First-principles data

| compound | symmetry | case | theory | remark | result |
|---|---|---|---|---|---|
| W | Im3̄m | fully relaxed (123)[111̄] shear deformation | r2SCAN meta-GGA | - | shear-induced dilatation at 21% shear strain 1.9 %; shear-induced dilatation at 22.5% shear strain 2.1 %; shear-induced dilatation at 24.5% shear strain 2.4 %; shear-induced dilatation at 28% shear strain 2.8 % |
| the gas-phase reaction AlH2(nPr) → AlH2 + nPr | - | - | CCSD(T)//PBE0-D3(BJ) | not checked against measurements | ΔH_diss(298 K) of the bond 322.5 kJ/mol |
| (2×1) Si(100) with one hydrogen atom chemisorbed on each atom of the surface dimers | - | etch step (*Si)2(*SiH)SnH + F2(g) → (*Si)(*SiH)SnHF + *SiF (F2 breaking the Sn-Si back bond; Sn in place of the reacting Si atom), lateral cell size: 1.18 nm² | r2SCAN+rVV10 | its k-points omit Γ, so the gap may be too wide | calculated E_gap (thin slab, incl. surface states, before reaction) 1.66 eV; calculated electronic gap of the thin product slab (surface states included, no gas-phase products present) 1.84 eV |
| gaseous InS | - | name: indium monosulfide | binary-encounter-Bethe (BEB) theory on Hartree-Fock orbitals with an ωB97M-V threshold | not checked against measurements | maximum total electron ionization cross section σ_max 8.79 Å²; E(σ_max) for electron-impact ionization 58 eV |